{"compound": "Na2CaPdBi4", "space_group": "P4/nmm", "method": "r2SCAN+rVV10", "highest plasma frequency of any direction [eV]": 7.37, "difference between the highest and the lowest plasma frequency [eV]": 5.29}
{"compound": "Hf2In5C", "space_group": "R-3m", "method": "r2SCAN+rVV10", "highest plasma frequency of any direction [eV]": 5.96, "difference between the highest and the lowest plasma frequency [eV]": 3.37}
{"compound": "In10Pb3Te3", "space_group": "P4/mmm", "method": "r2SCAN+rVV10", "highest plasma frequency of any direction [eV]": 6.19, "difference between the highest and the lowest plasma frequency [eV]": 4.05}
{"compound": "Ti3Mo3Al2", "space_group": "R32", "method": "r2SCAN+rVV10", "highest plasma frequency of any direction [eV]": 2.84}
{"compound": "ErNiSi2", "space_group": "Cmcm", "method": "r2SCAN+rVV10", "highest plasma frequency of any direction [eV]": 5.20, "difference between the highest and the lowest plasma frequency [eV]": 1.34}
{"compound": "Ca3Zn2Ga2", "space_group": "C2/m", "method": "r2SCAN+rVV10", "highest plasma frequency of any direction [eV]": 3.23, "difference between the highest and the lowest plasma frequency [eV]": 1.49}
{"compound": "MoIn10S2", "space_group": "P3m1", "method": "r2SCAN+rVV10", "highest plasma frequency of any direction [eV]": 8.00, "difference between the highest and the lowest plasma frequency [eV]": 5.41}
{"compound": "Nb2PTe2", "space_group": "P-3m1", "method": "r2SCAN+rVV10", "highest plasma frequency of any direction [eV]": 4.25, "difference between the highest and the lowest plasma frequency [eV]": 3.33}